Relaxed structures from a DFT study of O on C's site at the 30° Shockley partial in C (Fd-3m)

They can include metastable forms and reference structures, such as a clean host or a free molecule. Learned potentials proposed many of the starting structures, and made any amorphous part.

The defect in the dipole's cell (C575O), relaxed in r2SCAN:
576
Lattice="13.4648 -12.3769 0.6472 12.7765 12.3769 -0.4994 0 0 10.0687" pbc="T T T"
C 7.855 5.914 -0.185
C 10.815 3.85 -0.06
C 16.626 4.38 -0.068
C 12.256 5.908 -0.058
C 16.612 5.913 -0.082
C 9.326 6.427 -0.12
C 13.71 6.421 -0.052
C 18.056 6.434 -0.122
C 9.337 7.979 -0.112
C 10.81 8.486 -0.054
C 9.404 1.782 -0.025
C 13.784 1.798 0.015
C 10.851 2.308 -0.018
C 15.221 2.318 -0.004
C 15.186 3.858 -0.039
C 12.269 4.366 -0.046
C 13.716 7.961 -0.04
C 15.167 8.471 -0.046
C 10.843 10.031 -0.01
C 15.187 10.01 -0.011
C 12.315 10.545 0.023
C 8.116 -0.292 0.134
C 12.406 -0.262 0.087
C 9.51 0.237 0.076
C 13.843 0.255 0.07
C 8.142 -1.852 0.207
C 6.736 -3.939 0.315
C 6.734 -2.453 0.304
C 19.852 -2.29 0.325
O 21.357 -0.479 0.268
C 5.279 -4.427 0.377
C 19.848 -3.851 0.361
C 21.364 -1.855 0.441
C 3.846 -1.859 0.467
C 3.878 -0.282 0.558
C 2.494 0.25 0.621
C 2.622 1.814 0.74
C 25.848 -0.265 0.762
C 24.412 0.267 0.789
C 4.125 2.315 0.802
C 4.158 3.861 0.861
C 21.671 2.393 1.024
C 21.687 3.917 1.018
C 5.642 4.356 0.974
C 7.12 6.443 1.036
C 8.607 3.841 1.134
C 18.792 4.414 1.124
C 18.784 5.934 1.113
C 6.023 -0.435 1.201
C 7.182 1.744 1.153
C 20.256 1.906 1.189
C 8.639 2.293 1.185
C 17.39 2.336 1.217
C 13.006 3.853 1.224
C 17.358 3.876 1.18
C 10.071 4.364 1.173
C 14.453 4.369 1.216
C 10.06 5.912 1.158
C 14.438 5.907 1.204
C 11.524 6.424 1.192
C 15.885 6.422 1.187
C 11.532 7.97 1.206
C 15.887 7.955 1.194
C 12.995 8.48 1.227
C 14.593 -0.258 1.336
C 11.664 0.251 1.334
C 16.031 0.264 1.315
C 11.598 1.793 1.266
C 15.962 1.808 1.257
C 13.042 2.311 1.26
C 13.024 10.024 1.267
C 14.483 10.537 1.273
C 11.729 -10.545 1.388
C 13.193 -10.03 1.388
C 13.233 -8.486 1.432
C 14.698 -7.976 1.446
C 13.239 -3.858 1.442
C 13.208 -2.317 1.409
C 10.291 -1.814 1.419
C 14.654 -1.8 1.401
C 10.231 -0.272 1.361
C 18.993 -0.214 1.37
C 7.346 0.203 1.351
C 10.351 -7.955 1.477
C 10.355 -6.423 1.485
C 14.713 -6.431 1.465
C 11.802 -5.911 1.463
C 16.178 -5.92 1.495
C 11.792 -4.373 1.453
C 16.173 -4.37 1.485
C 8.888 -3.879 1.499
C 17.64 -3.85 1.522
C 8.863 -2.343 1.466
C 17.621 -2.299 1.477
C 19.098 -1.756 1.513
C 19.117 -6.455 1.614
C 7.457 -5.932 1.566
C 7.451 -4.413 1.56
C 6.007 -1.907 1.55
C 20.591 -4.365 1.673
C 4.555 -3.915 1.658
C 4.569 -2.392 1.671
C 22.065 -3.853 1.77
C 22.092 -2.277 1.808
C 4.732 0.213 1.792
C 20.28 0.508 1.754
C 23.568 -1.795 1.89
C 1.77 -0.272 1.859
C 0.345 0.259 1.893
C 23.617 -0.227 2.002
C 4.861 1.764 2.056
C 22.218 0.416 2.243
C 22.366 1.905 2.262
C 6.384 2.246 2.301
C 6.384 3.822 2.282
C 20.959 4.435 2.307
C 7.855 5.918 2.331
C 19.504 2.477 2.413
C 19.501 3.955 2.377
C 7.858 4.353 2.351
C 16.626 4.382 2.448
C 16.613 5.915 2.434
C 9.324 6.435 2.393
C 18.057 6.436 2.394
C 9.332 7.995 2.404
C 9.396 1.78 2.494
C 13.786 1.799 2.53
C 18.104 1.854 2.483
C 10.848 2.306 2.499
C 15.222 2.319 2.511
C 10.813 3.849 2.456
C 15.187 3.859 2.476
C 12.268 4.366 2.47
C 12.256 5.909 2.457
C 13.711 6.422 2.464
C 13.717 7.963 2.475
C 10.805 8.497 2.457
C 15.172 8.474 2.469
C 10.832 10.047 2.504
C 15.2 10.015 2.502
C 12.307 10.551 2.536
C 13.901 -10.551 2.629
C 12.412 -0.261 2.602
C 16.747 -0.244 2.596
C 9.471 0.239 2.606
C 13.848 0.256 2.584
C 18.146 0.286 2.563
C 11.037 -9.999 2.689
C 15.379 -10.037 2.653
C 11.068 -8.466 2.717
C 15.42 -8.494 2.705
C 12.519 -7.962 2.703
C 12.529 -6.423 2.717
C 13.984 -5.913 2.719
C 9.62 -4.383 2.746
C 13.975 -4.371 2.71
C 11.06 -3.862 2.712
C 15.43 -3.857 2.721
C 11.03 -2.323 2.679
C 15.399 -2.315 2.683
C 8.12 -1.834 2.728
C 12.467 -1.804 2.656
C 16.85 -1.788 2.69
C 8.025 -0.301 2.661
C 16.897 -7.99 2.753
C 8.184 -6.429 2.802
C 16.911 -6.437 2.772
C 9.63 -5.912 2.758
C 18.383 -5.926 2.836
C 18.384 -4.361 2.82
C 6.716 -3.896 2.836
C 6.701 -2.352 2.825
C 5.276 -4.417 2.894
C 19.86 -3.83 2.887
C 19.866 -2.254 2.868
C 3.881 -1.858 2.98
C 21.383 -1.745 3.087
C 3.984 -0.302 3.061
C 2.542 0.245 3.118
C 25.838 -0.26 3.271
C 24.403 0.281 3.311
C 20.231 0.482 3.322
C 2.634 1.809 3.25
C 4.131 2.308 3.313
C 21.55 -0.176 3.415
C 4.162 3.859 3.375
C 21.663 2.442 3.538
C 21.68 3.943 3.548
C 5.644 4.355 3.489
C 20.237 1.955 3.618
C 18.78 5.942 3.641
C 7.12 6.444 3.553
C 7.16 1.736 3.679
C 8.633 2.287 3.703
C 17.376 2.345 3.741
C 8.604 3.838 3.651
C 13.006 3.853 3.739
C 17.351 3.883 3.705
C 10.07 4.362 3.688
C 14.452 4.369 3.733
C 18.784 4.428 3.656
C 10.06 5.912 3.672
C 14.438 5.907 3.72
C 11.525 6.425 3.705
C 15.884 6.422 3.704
C 11.534 7.971 3.718
C 15.885 7.953 3.712
C 12.997 8.48 3.74
C 18.946 -0.191 3.819
C 11.667 0.251 3.843
C 16.012 0.266 3.84
C 11.6 1.794 3.781
C 15.952 1.812 3.78
C 13.042 2.312 3.775
C 13.028 10.024 3.778
C 14.488 10.537 3.783
C 11.734 -10.534 3.911
C 13.197 -10.026 3.907
C 13.235 -8.482 3.949
C 13.206 -2.317 3.927
C 10.293 -1.814 3.931
C 14.65 -1.8 3.92
C 10.238 -0.27 3.868
C 14.583 -0.256 3.861
C 7.271 0.201 3.935
C 14.699 -7.973 3.964
C 10.351 -7.944 3.998
C 10.356 -6.417 4.005
C 14.713 -6.429 3.982
C 11.803 -5.907 3.982
C 16.178 -5.918 4.012
C 11.792 -4.371 3.971
C 16.172 -4.369 4.002
C 8.888 -3.879 4.011
C 13.239 -3.857 3.96
C 17.638 -3.846 4.039
C 8.864 -2.343 3.977
C 17.612 -2.293 3.995
C 19.079 -1.738 4.023
C 19.118 -6.454 4.13
C 7.456 -5.928 4.078
C 7.451 -4.411 4.068
C 20.594 -4.363 4.192
C 4.551 -3.918 4.18
C 4.559 -2.399 4.207
C 5.982 -1.904 4.161
C 22.072 -3.862 4.298
C 22.101 -2.307 4.352
C 23.594 -1.81 4.426
C 1.785 -0.272 4.359
C 4.654 0.219 4.374
C 0.362 0.26 4.394
C 5.968 -0.433 4.523
C 23.683 -0.244 4.569
C 4.84 1.773 4.585
C 22.25 0.306 4.668
C 22.352 1.872 4.742
C 6.377 2.257 4.821
C 6.38 3.824 4.8
C 20.957 4.437 4.829
C 7.856 5.914 4.847
C 19.527 2.384 4.916
C 19.514 3.919 4.895
C 7.857 4.352 4.867
C 9.328 6.426 4.909
C 18.053 6.439 4.915
C 9.341 7.978 4.92
C 9.405 1.781 5.009
C 13.781 1.799 5.049
C 18.114 1.841 4.996
C 10.852 2.308 5.015
C 15.215 2.32 5.03
C 10.815 3.849 4.972
C 15.183 3.86 4.995
C 12.269 4.366 4.986
C 16.621 4.385 4.967
C 12.257 5.907 4.973
C 16.61 5.916 4.953
C 13.711 6.421 4.981
C 13.717 7.961 4.992
C 10.816 8.484 4.975
C 15.167 8.471 4.987
C 10.855 10.028 5.021
C 15.188 10.01 5.021
C 13.911 -10.55 5.142
C 12.404 -0.262 5.121
C 16.766 -0.242 5.109
C 9.511 0.237 5.11
C 13.838 0.256 5.103
C 18.199 0.299 5.067
C 12.327 10.544 5.053
C 11.032 -10.01 5.201
C 15.384 -10.038 5.167
C 11.065 -8.47 5.235
C 15.422 -8.494 5.219
C 12.518 -7.964 5.22
C 12.529 -6.424 5.235
C 13.984 -5.913 5.237
C 13.974 -4.371 5.228
C 11.058 -3.861 5.23
C 15.43 -3.856 5.239
C 11.027 -2.323 5.197
C 15.397 -2.313 5.2
C 8.143 -1.852 5.242
C 12.464 -1.804 5.174
C 16.847 -1.787 5.207
C 8.117 -0.292 5.168
C 16.898 -7.992 5.268
C 8.18 -6.422 5.325
C 16.911 -6.438 5.287
C 9.627 -5.91 5.277
C 9.617 -4.38 5.264
C 18.382 -4.363 5.336
C 6.734 -2.452 5.339
C 18.383 -5.928 5.352
C 5.278 -4.424 5.413
C 6.735 -3.938 5.351
C 19.855 -3.832 5.401
C 19.854 -2.253 5.385
C 3.847 -1.859 5.499
C 21.376 -1.772 5.613
C 3.88 -0.282 5.59
C 2.498 0.25 5.652
C 25.879 -0.264 5.785
C 24.467 0.266 5.818
C 2.624 1.814 5.773
C 4.126 2.315 5.835
C 21.508 -0.211 5.894
C 4.159 3.861 5.895
C 21.666 2.401 6.044
C 5.642 4.355 6.007
C 21.681 3.923 6.058
C 7.121 6.438 6.067
C 6.023 -0.435 6.235
C 7.182 1.743 6.187
C 20.229 1.918 6.17
C 8.64 2.292 6.218
C 8.608 3.839 6.167
C 17.352 3.882 6.218
C 10.072 4.36 6.205
C 18.786 4.423 6.164
C 10.064 5.904 6.188
C 14.438 5.908 6.239
C 18.78 5.939 6.154
C 11.528 6.42 6.223
C 15.885 6.423 6.223
C 11.539 7.963 6.236
C 15.887 7.955 6.229
C 11.598 1.794 6.301
C 15.953 1.811 6.294
C 13.041 2.312 6.295
C 17.377 2.344 6.254
C 13.006 3.853 6.258
C 14.452 4.37 6.252
C 13.001 8.477 6.259
C 13.035 10.02 6.299
C 14.49 10.536 6.307
C 11.751 -10.54 6.419
C 13.205 -10.027 6.42
C 13.206 -2.317 6.444
C 14.649 -1.8 6.437
C 10.231 -0.271 6.396
C 14.584 -0.256 6.374
C 18.893 -0.206 6.359
C 7.346 0.203 6.385
C 11.664 0.251 6.37
C 16.012 0.267 6.352
C 13.239 -8.483 6.465
C 10.35 -7.953 6.514
C 14.701 -7.975 6.481
C 10.355 -6.421 6.522
C 14.713 -6.43 6.499
C 11.802 -5.91 6.499
C 16.177 -5.92 6.529
C 11.791 -4.373 6.488
C 16.17 -4.372 6.519
C 8.887 -3.878 6.535
C 13.238 -3.858 6.477
C 8.863 -2.342 6.501
C 17.603 -2.302 6.511
C 10.291 -1.814 6.454
C 19.06 -1.753 6.54
C 20.215 0.439 6.496
C 19.117 -6.457 6.647
C 7.455 -5.928 6.606
C 7.45 -4.411 6.597
C 17.633 -3.851 6.556
C 6.006 -1.907 6.585
C 20.596 -4.374 6.704
C 4.555 -3.914 6.694
C 4.569 -2.391 6.706
C 22.081 -3.883 6.806
C 4.732 0.213 6.826
C 22.115 -2.34 6.851
C 23.616 -1.829 6.929
C 1.781 -0.272 6.892
C 0.365 0.257 6.925
C 23.747 -0.262 7.043
C 22.368 0.272 7.079
C 4.86 1.763 7.091
C 22.393 1.854 7.231
C 6.383 2.245 7.335
C 6.383 3.819 7.316
C 20.96 4.425 7.342
C 19.509 2.45 7.42
C 19.505 3.938 7.407
C 7.858 4.349 7.384
C 7.856 5.909 7.363
C 9.331 6.417 7.424
C 18.057 6.435 7.433
C 9.344 7.958 7.431
C 9.396 1.78 7.529
C 18.103 1.848 7.511
C 10.849 2.306 7.535
C 15.221 2.319 7.549
C 10.814 3.848 7.491
C 15.186 3.859 7.514
C 12.269 4.365 7.505
C 16.626 4.382 7.486
C 12.257 5.907 7.492
C 16.612 5.915 7.472
C 13.712 6.421 7.5
C 13.719 7.962 7.511
C 10.818 8.475 7.491
C 15.172 8.473 7.505
C 10.858 10.017 7.535
C 15.201 10.015 7.538
C 12.412 -0.261 7.639
C 16.741 -0.244 7.635
C 9.471 0.239 7.641
C 13.848 0.256 7.622
C 18.134 0.284 7.582
C 13.785 1.799 7.568
C 12.326 10.539 7.572
C 13.91 -10.552 7.663
C 11.048 -10.016 7.707
C 15.382 -10.037 7.688
C 11.07 -8.475 7.748
C 15.421 -8.494 7.739
C 12.52 -7.966 7.736
C 13.974 -4.373 7.745
C 11.06 -3.863 7.748
C 11.03 -2.324 7.715
C 15.395 -2.316 7.719
C 12.467 -1.804 7.692
C 16.842 -1.791 7.726
C 8.025 -0.3 7.696
C 16.897 -7.991 7.787
C 8.184 -6.434 7.84
C 12.529 -6.426 7.751
C 16.91 -6.44 7.805
C 9.629 -5.915 7.794
C 13.984 -5.914 7.754
C 9.619 -4.384 7.781
C 15.428 -3.858 7.756
C 8.12 -1.833 7.764
C 18.382 -5.93 7.869
C 5.276 -4.417 7.932
C 18.382 -4.368 7.851
C 6.716 -3.895 7.872
C 19.858 -3.844 7.912
C 6.7 -2.351 7.86
C 19.865 -2.275 7.886
C 3.882 -1.858 8.016
C 21.409 -1.807 8.081
C 3.984 -0.302 8.098
C 21.626 -0.241 8.243
C 2.543 0.245 8.155
C 20.295 0.416 8.184
C 25.869 -0.268 8.31
C 24.455 0.256 8.335
C 2.634 1.808 8.286
C 4.13 2.307 8.349
C 4.161 3.857 8.409
C 21.681 2.378 8.541
C 5.642 4.352 8.523
C 20.268 1.885 8.589
C 21.69 3.908 8.569
C 7.119 6.434 8.584
C 7.16 1.736 8.714
C 8.632 2.287 8.738
C 8.604 3.837 8.686
C 17.358 3.875 8.741
C 10.07 4.36 8.725
C 18.793 4.409 8.689
C 10.062 5.907 8.709
C 18.784 5.931 8.676
C 11.526 6.421 8.743
C 15.884 6.421 8.74
C 15.885 7.953 8.748
C 19 -0.215 8.803
C 11.6 1.794 8.817
C 15.961 1.808 8.818
C 13.043 2.312 8.812
C 17.389 2.336 8.777
C 13.007 3.852 8.776
C 14.452 4.369 8.769
C 14.438 5.907 8.756
C 11.536 7.965 8.757
C 12.999 8.478 8.778
C 13.031 10.021 8.817
C 14.489 10.536 8.823
C 11.743 -10.55 8.938
C 13.199 -10.03 8.94
C 10.238 -0.27 8.903
C 14.591 -0.258 8.902
C 11.668 0.251 8.879
C 16.026 0.264 8.881
C 13.235 -8.486 8.983
C 10.351 -7.96 9.028
C 14.699 -7.975 8.999
C 10.355 -6.426 9.038
C 14.712 -6.431 9.017
C 11.802 -5.912 9.016
C 16.178 -5.92 9.046
C 11.791 -4.374 9.006
C 16.172 -4.371 9.035
C 8.888 -3.88 9.045
C 13.239 -3.859 8.995
C 8.864 -2.343 9.012
C 13.207 -2.318 8.963
C 17.616 -2.299 9.022
C 10.293 -1.814 8.966
C 14.652 -1.801 8.957
C 19.088 -1.758 9.041
C 7.27 0.201 8.97
C 7.457 -5.934 9.112
C 7.451 -4.414 9.102
C 17.638 -3.852 9.071
C 19.116 -6.46 9.163
C 20.593 -4.383 9.219
C 4.551 -3.918 9.216
C 4.559 -2.399 9.243
C 5.981 -1.904 9.196
C 22.082 -3.906 9.31
C 22.116 -2.39 9.332
C 23.61 -1.846 9.442
C 1.783 -0.273 9.403
C 4.654 0.219 9.41
C 0.358 0.256 9.437
C 22.29 0.195 9.515
C 5.967 -0.433 9.559
C 23.704 -0.284 9.561
C 4.839 1.773 9.62
C 22.343 1.805 9.767
C 6.38 3.824 9.835
C 6.376 2.257 9.856
C 19.558 2.327 9.948
C 19.533 3.886 9.922
C 7.857 4.352 9.903
C 20.966 4.415 9.854
C 18.144 1.822 10.03
C 16.809 -0.249 10.148
C 18.283 0.292 10.103
C 13.907 -10.553 10.179
C 11.023 -10.038 10.229
C 15.382 -10.039 10.203
C 11.027 -2.324 10.231
C 15.405 -2.313 10.236
C 12.465 -1.805 10.209
C 16.865 -1.789 10.242
C 11.058 -8.485 10.265
C 15.421 -8.496 10.255
C 12.515 -7.973 10.253
C 16.897 -7.993 10.303
C 12.526 -6.428 10.268
C 16.91 -6.441 10.322
C 9.628 -5.916 10.309
C 13.983 -5.916 10.271
C 9.617 -4.383 10.297
C 13.975 -4.372 10.262
C 11.058 -3.863 10.264
C 15.433 -3.857 10.273
C 8.183 -6.435 10.353
C 18.38 -5.932 10.386
C 18.38 -4.372 10.369
